{"formula": "Na2ScSbSe4", "sg": "P2/m", "xc": "SG4", "shear modulus (VRH average) [GPa]": 26.17, "Young's modulus (Voigt–Reuss–Hill average) [GPa]": 65.17, "Poisson's ratio (Voigt–Reuss–Hill average)": 0.245, "longitudinal wave velocity of the polycrystalline aggregate [km/s]": 4.105, "transverse wave speed c_T in a polycrystalline solid [km/s]": 2.386, "Debye temperature derived from elastic moduli [K]": 273.8}
{"formula": "Z-phase TaCrN", "xc": "MACE-MPA-0 (machine-learned potential)", "shear modulus (VRH average) [GPa]": 122.6, "Young's modulus (Voigt–Reuss–Hill average) [GPa]": 319.1, "elastic tensor component C11 [GPa]": 502.0, "elastic tensor component C12 [GPa]": 231.5, "elastic tensor component C13 [GPa]": 168.1, "elastic tensor component C33 [GPa]": 340.2}
{"formula": "ordered Rb0.5Li0.5HCl2", "sg": "I222", "xc": "PET-MAD-S 1.6 (machine-learned potential)", "shear modulus (VRH average) [GPa]": 7.27, "Young's modulus (Voigt–Reuss–Hill average) [GPa]": 18.73, "Poisson's ratio (Voigt–Reuss–Hill average)": 0.289, "longitudinal wave velocity of the polycrystalline aggregate [km/s]": 3.396, "transverse wave speed c_T in a polycrystalline solid [km/s]": 1.850, "Debye temperature derived from elastic moduli [K]": 215.7}
{"formula": "Ta4V4Ga3Ge", "sg": "P2/m", "xc": "PET-OMat-S (machine-learned potential)", "shear modulus (VRH average) [GPa]": 89.06, "Young's modulus (Voigt–Reuss–Hill average) [GPa]": 229.4, "frequency of the highest optical mode at Γ in the computed cell [cm⁻¹]": 399.3, "mixing energy relative to TaVGa and TaVGe in the Imma structure [meV/atom]": -4.346, "Poisson's ratio (Voigt–Reuss–Hill average)": 0.288, "longitudinal wave velocity of the polycrystalline aggregate [km/s]": 5.240}
{"formula": "Ca4Au2Ge", "sg": "R-3m", "xc": "PET-OMat-S (machine-learned potential)", "shear modulus (VRH average) [GPa]": 20.67, "Young's modulus (Voigt–Reuss–Hill average) [GPa]": 52.65, "elastic tensor component C11 [GPa]": 67.02, "elastic tensor component C12 [GPa]": 27.96, "elastic tensor component C13 [GPa]": 24.50, "elastic tensor component C33 [GPa]": 61.77}
{"formula": "Co8C3N", "sg": "C2/m", "xc": "PET-OMat-S (machine-learned potential)", "shear modulus (VRH average) [GPa]": 99.84, "Young's modulus (Voigt–Reuss–Hill average) [GPa]": 263.4, "frequency of the highest optical mode at Γ in the computed cell [cm⁻¹]": 745.1, "mixing energy relative to Co2N and Co2C in the Pnnm structure [meV/atom]": -7.261, "Poisson's ratio (Voigt–Reuss–Hill average)": 0.319, "longitudinal wave velocity of the polycrystalline aggregate [km/s]": 6.904}
{"formula": "Na5CuN2", "sg": "I4/mmm", "xc": "MACE-MPA-0 (machine-learned potential)", "shear modulus (VRH average) [GPa]": 15.53, "Young's modulus (Voigt–Reuss–Hill average) [GPa]": 39.53, "frequency of the highest optical mode at Γ in the computed cell [cm⁻¹]": 633.9, "Poisson's ratio (Voigt–Reuss–Hill average)": 0.273, "longitudinal wave velocity of the polycrystalline aggregate [km/s]": 5.226, "transverse wave speed c_T in a polycrystalline solid [km/s]": 2.921}
{"formula": "CoNi3Cu10", "sg": "C2", "xc": "EAM (force field)", "shear modulus (VRH average) [GPa]": 61.19, "Young's modulus (Voigt–Reuss–Hill average) [GPa]": 158.7, "frequency of the highest optical mode at Γ in the computed cell [cm⁻¹]": 293.4, "mixing energy relative to Co2Cu5 and Ni2Cu5 in the Immm structure [meV/atom]": 0.076, "Poisson's ratio (Voigt–Reuss–Hill average)": 0.296, "longitudinal wave velocity of the polycrystalline aggregate [km/s]": 4.872}
{"formula": "Sc7Ga5Ge6O30", "sg": "P1", "xc": "PBEsol", "shear modulus (VRH average) [GPa]": 60.33, "Young's modulus (Voigt–Reuss–Hill average) [GPa]": 160.0, "frequency of the highest optical mode at Γ in the computed cell [cm⁻¹]": 842.3, "mixing energy relative to Sc2GeO5 and Ga2GeO5 in the C2/c structure [meV/atom]": 23.27, "Poisson's ratio (Voigt–Reuss–Hill average)": 0.326, "longitudinal wave velocity of the polycrystalline aggregate [km/s]": 7.159}
{"formula": "AuAg4", "sg": "I4/mmm", "xc": "EAM (force field)", "shear modulus (VRH average) [GPa]": 31.83, "Young's modulus (Voigt–Reuss–Hill average) [GPa]": 87.05, "elastic tensor component C11 [GPa]": 170.5, "elastic tensor component C12 [GPa]": 68.11, "elastic tensor component C13 [GPa]": 96.49, "elastic tensor component C33 [GPa]": 126.0}
{"formula": "Co2IrCu3Al3", "sg": "Fmm2", "xc": "PET-OMat-S (machine-learned potential)", "shear modulus (VRH average) [GPa]": 69.45, "Young's modulus (Voigt–Reuss–Hill average) [GPa]": 182.1, "frequency of the highest optical mode at Γ in the computed cell [cm⁻¹]": 379.1, "mixing energy relative to CoCuAl and IrCuAl in the I4mm structure [meV/atom]": 1.486, "Poisson's ratio (Voigt–Reuss–Hill average)": 0.311, "longitudinal wave velocity of the polycrystalline aggregate [km/s]": 5.430}
{"formula": "ordered Cu2GeTe1.5Se1.5", "sg": "P1", "xc": "MACE-MPA-0 (machine-learned potential)", "shear modulus (VRH average) [GPa]": 17.12, "Young's modulus (Voigt–Reuss–Hill average) [GPa]": 45.70, "frequency of the highest optical mode at Γ in the computed cell [cm⁻¹]": 227.4, "mixing energy relative to Cu2GeSe3 and Cu2GeTe3 in the Cmc21 structure [meV/atom]": -1.080, "Poisson's ratio (Voigt–Reuss–Hill average)": 0.335, "longitudinal wave velocity of the polycrystalline aggregate [km/s]": 3.495}